Computed values

amorphous mixed oxide of indium, gallium and zinc in the atomic proportions 1:1:2, O atom (bonded to 2 In, 1 Ga and 1 Zn; 3.86 Å from the defect) at interstitial H (charge -1; as H on metal; nearest metals Zn at 1.7 Å, Zn at 1.7 Å, Zn at 2.7 Å, In at 2.9 Å and Zn at 3.0 Å) by r2SCAN (remark: not checked against measurements; a learned potential made the glass; usually not the lowest form at this charge; without the cell's charged background, about 0.2 eV higher per unit of positive charge; with the core hole its sign may differ) -> O 1s binding energy shift without final-state effects, relative to the O average in the defect-free film 0.06 eV, initial-state O 1s core-level binding energy shift relative to the same atom in the defect-free structure -0.04 eV
B3 AlP, Co substitutional on Al, -1 charge state with 3 unpaired e⁻, excluding scattering by free carriers by HSE06 (partly with r2SCAN force constants) + T-matrix and Boltzmann transport (remark: the same calculation in r2SCAN missed its lab check on dopants that give free carriers; the defect's scattering is probably a little low; leaves out scattering by the defect's spin or reorientation) -> phonon thermal conductivity at 300 K and a defect density of 1 × 10¹⁷ cm⁻³ 105 W/m-K, lattice component of the thermal conductivity at 300 K with 1 × 10¹⁸ defects per cm³ 104 W/m-K, lattice thermal conductivity κ$_{l}$ (300 K, 1e19 defects/cm³) 96.9 W/m-K, phonon thermal conductivity at 300 K and a defect density of 1 × 10²⁰ cm⁻³ 64.4 W/m-K, phonon thermal conductivity at 300 K and a defect density of 1 × 10²¹ cm⁻³ 26.2 W/m-K
a 6-atom Bi cluster on Ta(110), unreacted with the surface by RPBE (remark: the same calculation in r2SCAN+rVV10 missed its lab check; a larger cell may hold a lower, longer shape) -> energy of the heaped or upright form less the flat-lying form 4.34 eV
clean Cu(111), full inhibitor layer of butylamine (bound by BuNH2 → C4H10N* + ½ H2), A = 1.48 nm², θ = 6.1 molecules nm⁻² by rev-vdW-DF2//r2SCAN+rVV10 (remark: r2SCAN+rVV10 missed its lab check on layers' densities and losses; the full layer is unfavourable at 200 °C and 100 Pa) -> mean per-molecule reaction energy (ΔE) -0.13 eV, reaction energy for reinstating the most weakly bound molecule in the layer -0.32 eV
parallel bilayer of HfSe2 on GaSe in AbbA AbC stacking, site order bottom to top, uppercase = anion, coherently strained layers by LDA (remark: not checked against measurements) -> stacking energy relative to AbbA BcA 69.28 meV per unit cell, vertical distance between the nearest atomic planes of adjacent layers 3.642 Å, ΔV (top vacuum − bottom vacuum) -177.8 mV
gas-phase dissociative ionization e⁻ + BCpCl2 → BCl2⁺ + Cp + 2 e⁻ by PBE0-D3(BJ)//ωB97X-D3(BJ) (remark: not checked against measurements) -> thermodynamic threshold (T = 0 K) 10.96 eV
cubic In$_{2}$O$_{3}$, O vacancy, neutral defects at 1e20 cm⁻³ by PBEsol (partly with r2SCAN force constants) + T-matrix and Boltzmann transport (remark: the same calculation in r2SCAN missed its lab check; a lower structure may have been missed; this charge state may not be the stable one) -> lattice thermal conductivity suppression (1 − κ$_{L}$/κ$_{L}$,0) at 300 K 30 %, increase in inverse thermal conductivity at 300 K 34 m K/kW
a-InGaZnO$_{4}$ cooled at a rate of 270 × 10¹² K/s, O atom (bonded to 2 In and 2 Zn; 3.20 Å from the defect) at interstitial H (charge -1; as a hydroxyl; nearest metals Zn at 2.5 Å, Ga at 2.6 Å, Zn at 2.6 Å, Ga at 2.8 Å and In at 2.8 Å) by HSE06 on r2SCAN geometries (remark: such values missed their lab check; a learned potential made the glass; it may ionize in a larger cell; metals trap two of the electrons, and in HSE06 such forms are almost never as stable as charge +1; the sign means little, as η is near 1) -> ¹⁷O quadrupole coupling constant (C_Q) 2.16 MHz
protonolysis reaction MoF$_{6}$(g) + HCl(g) → MoClF$_{5}$(g) + HF(g) by transition-state theory with Eckart tunneling on PBE0-D3(BJ)//ωB97X-D3(BJ) (remark: the same calculation in ωB97M-V missed its lab check on rates; part of the path wasn't followed, so the barrier may be higher) -> log10 of the bimolecular rate constant in cm³/(molecule·s) at 100 °C (high-pressure limit) -25.2, log10 of the bimolecular rate constant in cm³/(molecule·s) at 200 °C (high-pressure limit) -22.6, log10 of the bimolecular rate constant in cm³/(molecule·s) at 300 °C (high-pressure limit) -20.8, log10 of the bimolecular rate constant in cm³/(molecule·s) at 400 °C (high-pressure limit) -19.5
reaction Rh(acac)* → Rh(CH3C(O)CC(CH3)O)* + H* on Al/Rh-terminated RhAl(110), acac: acetylacetonate by RPBE//rev-vdW-DF2 -> activation energy from the adsorbed reactant 0.62 eV
a Si vacancy near the interface of SiO2 on Si(110), 2.9 Å into the Si from interface 1, at a site bonded to 4 Si by HSE06 (remark: one site in one model; one charge is only metastable; a nearby site is lower; a lower state of another sort isn't counted; this method missed its lab check) -> thermodynamic charge-state transition energy (+1/0) from the top of the silicon valence band -0.04 eV, (+1/0) charge transition level below the CBM of Si 1.16 eV, (+1/0) charge transition level above the VBM of amorphous SiO$_{2}$ 3.50 eV, trap level (+1/0) below E$_{C}$ of a-SiO$_{2}$ 3.97 eV
BRe$_{3}$ (Cmcm) by TASK (remark: not checked against measurements; the lattice has imaginary phonons at 295 K in one or more functionals) -> spin-summed Fermi surface area 32.6 Å⁻², average Fermi velocity 5.38 ×10⁵ m/s, electronic density of states at the Fermi energy, N(E$_{F}$) 0.534 states/(eV atom)
gas-phase reaction Si(NMe2)3(OEt) → Si(NMe2)3 + OEt by ωB97M(2)//PBE0-D3(BJ) (remark: not checked against measurements) -> reaction enthalpy for bond cleavage at 298 K 510.5 kJ/mol
bare TiN(100), reaction [C5H8O2]H* + RuO4 → [C5H8O2]ORuO2(OH)* at a full inhibitor layer of pivalic acid (bound by tBuCOOH → C5H9O2* + ½ H2; 3.9 per nm²), 1.78 nm² cell by rev-vdW-DF2//r2SCAN+rVV10 (remark: not checked against measurements; an unconfirmed saddle; the reference layer relaxed to a lower form) -> saddle-point energy relative to the isolated reactants 0.60 eV
polar orthorhombic (Pca21) Hf0.5Zr0.5O2 with Ba on 3.12% of the cation sites and compensating vacancies on 1.56% of the O sites, (001) film at -1% biaxial strain, one quasi-random Zr16Hf15BaO63 cell by r2SCAN+rVV10 -> average Born effective charge of Ba 2.87 e, average Born effective charge of Hf 5.24 e, average Born effective charge of Zr 5.31 e, average Born effective charge of O -2.64 e
gas-phase reaction CH3I → CH2I + H by PBE0-D3(BJ) -> C-H bond length to the leaving ligand in the reactant 1.085 Å, summed Wiberg-Mayer bond order to the departing ligand 0.94, compliance-based force constant of the bond that breaks 551 N/m, Σq_Bader over the atoms of the leaving ligand, reactant state 0.05 e, D$_{e}$ (frozen fragment geometries) 465 kJ/mol
the reaction CHCH(O)CHC* → CCHCH(C)O* + H* on Ir(111) by optB88-vdW//rev-vdW-DF2 (remark: not checked against measurements) -> reaction energy for separately adsorbed reactants and products 0.09 eV
two-atom system of uncharged As and In in free space, lowest-energy electronic solution found, vs. two non-interacting atoms by scalar-relativistic r2SCAN (remark: not checked against measurements) -> energy relative to the separated atoms at R = 1.3 Å 44.68 eV, energy relative to the separated atoms at R = 1.4 Å 28.62 eV, energy relative to the separated atoms at R = 1.5 Å 18.17 eV, energy relative to the separated atoms at R = 1.6 Å 11.28 eV, energy relative to the separated atoms at R = 1.8 Å 3.683 eV, energy relative to the separated atoms at R = 2 Å 0.496 eV
two-atom system of uncharged P and Mo in free space, lowest-energy electronic solution found, vs. two non-interacting atoms by scalar-relativistic MP2 (remark: not checked against measurements; less sure, as one determinant describes the pair poorly) -> energy relative to the separated atoms at R = 1.1 Å 68.04 eV
W (Im-3m), Ti on W's site at the 1/2⟨111⟩ 71° mixed dislocation, Burgers vector 1/2⟨111⟩, line along ⟨111⟩, glide plane (110), one defect per 8.2 Å of line by r2SCAN on PBEsol geometries (remark: this method missed its lab check) -> defect–dislocation binding energy, positive for attraction 0.18 eV
AlAs (F-43m), 90° Shockley partial, Burgers vector 1/6⟨112⟩, line along ⟨110⟩, glide plane (111), core structure: glide set, with the double-period reconstruction, dipole array with cores 20 Å apart by HSE06 on r2SCAN geometries (remark: not checked against measurements) -> total energy per unit length of dislocation line, E$_{core}$ + E$_{el}$ + E$_{SF}$, Al/As core average 0.608 eV/Å
atomic F adsorbed on fluorinated monoclinic ZrO2(-111), with 18.0 F per nm², coverage 0.75 per nm² by r2SCAN+rVV10 (remark: not checked against measurements; the surface is metastable, as it has a lower form; a bond of the surface opens) -> E$_{ad}$ (negative values indicate attraction to the surface) -1.83 eV, adsorption energy relative to ½ F$_{2}$ -0.97 eV
α-quartz O$_{2}$Si, H-B pair (H$_{i}$–B$_{Si}$), charge +1, spin 1/2, about C1 symmetry, nucleus: O with 1 B at 1.37 Å and 1 Si at 1.63 Å, 2.38 Å from the atom with the most spin by HSE06 (remark: HSE06, which gave the structure, may spread the hole too far) -> ¹⁷O hyperfine coupling (A$_{xx}$ + A$_{yy}$ + A$_{zz}$)/3 -2.25 MHz, anisotropic ¹⁷O hyperfine coupling constant b (A∥ = a + 2b) -4.34 MHz, eQV_zz/h at the ¹⁷O nucleus -6.48 MHz, asymmetry parameter η 0.24, net spin within the atom's Voronoi cell 0.023 electrons, atomic s spin population ρ$_{s}$ (PAW sphere) 0.001 electrons
adsorbed CH$_{3}$C(CH$_{2}$)CH$_{3}$ on Ru(10$\bar{1}$5) by rev-vdW-DF2 -> adsorption zero-point energy difference, adsorbed minus free state -0.02 eV, net charge of the adsorbed species by Bader analysis -0.22 e, adsorbate-induced work function change, one adsorbate per 1.35 nm² -0.44 eV, highest adsorbate normal-mode frequency (harmonic approximation) 3054 1/cm
a-SiO$_{2}$ with OH:Si = 1:6 (Si$_{36}$O$_{75}$H$_{6}$ cell), reaction Si-OH + H2O → Si-OH + H2O of one molecule with one Si-OH bond, attack at Si with 4 O nearest neighbors, breaking a typical 1.62 Å bond to O, which has 1 H and 1 Si as neighbors and a bond angle of 118° by PBE0-D3(BJ) on r2SCAN+rVV10 geometries (remark: the glass is a bond-switching model; the highest of 2 saddles) -> calculated Γ-point band gap of the cell at the transition state 7.75 eV
wurtzite AlN, O diffusing interstitially, path: the lowest for long-range travel within one plane, charge -2 by r2SCAN (remark: not checked against measurements) -> lowest eigenvalue of the saddle-point elastic dipole tensor relative to the orientation-averaged ground state (positive for lattice expansion) -1.9 eV, ΔP$_{2}$ (ΔP$_{1}$ ≤ ΔP$_{2}$ ≤ ΔP$_{3}$), principal values of the saddle-point elastic dipole minus the orientation-averaged ground-state dipole, positive = expansive 2.5 eV, highest principal value of the activation elastic dipole tensor (saddle point minus orientation-averaged ground state, positive for expansion) 9.5 eV
(Y, Li) co-doped anatase TiO$_{2}$ (2 Y_Ti + 2 Li_i in 8 f.u.), energetically preferred among sampled configurations, mechanically free by PBEsol (remark: the same calculation in r2SCAN+rVV10 missed its lab check; the anatase cell is partly reconstructed; these methods wrongly put other TiO2 phases below rutile) -> relative energy (rutile = 0) -69.5 meV per formula unit
second intermediate in the aqueous cleavage of the Si-Ge bond of Si(GeH3)(OH)2-GeH3 (a cluster model of SiGe) by HF with H3O⁺, 3 further explicit waters, etchant at 1 mol/L, its parts already together, associative path; at this point: with the bond broken and a new group on the center by ωB97M-V/SMD//B3LYP-D4 -> charge of the central Si in Knizia's intrinsic atomic orbital scheme 1.60 e, IAO partial charge of the leaving germanium atom -0.30 e, Wiberg bond index of the newly formed Si–F bond 0.62
2H-WS2 (P63/mmc) with Cl on 6.25% of the S sites (2.3×10²¹ cm⁻³), bulk layered crystal, periodic array of neutral dopants, at the undoped r2SCAN+rVV10 lattice, no spin-orbit coupling by r2SCAN on r2SCAN+rVV10 geometries (remark: the same calculation in HSE06 missed its lab check) -> c-axis optical effective mass of the undoped host at the same electron density in the rigid-band approximation 0.756 m_e, optical effective mass perpendicular to the c axis (undoped host, rigid bands, same electron concentration) 0.600 m_e
OH_Te defect in free-standing single-layer 2H-MoTe$_{2}$ by HSE06 (remark: the defect holds the carrier little better than the perfect sheet does; such values missed their lab check) -> (−2/−1) charge transition level above the VBM 1.87 eV, (−2/−1) charge transition level below the CBM -0.30 eV, ε(-1/-2) vs. vacuum -3.35 eV
gas-phase dissociation SiMe3(OEt)⁺ → SiMe3 + OEt⁺ (rearranged) by ωB97M-V//ωB97X-D3(BJ) (remark: not checked against measurements) -> ΔE$_{diss}$(0 K) 2.19 eV
Ir(CH$_{2}$CHCH)* dissociation into Ir* and CH$_{2}$CHCH* on Si-terminated IrSi(011) (b < a < c setting) by r2SCAN+rVV10//rev-vdW-DF2 (remark: this method puts whole depositions too far uphill) -> reaction energy for separately adsorbed reactants and products 0.42 eV